* SSeZr2 (Imma, #74): DFT-r2SCAN (remark: doubtful) energy of mixing from ZrS and ZrSe in the P4/nmm structure 24.56 meV/atom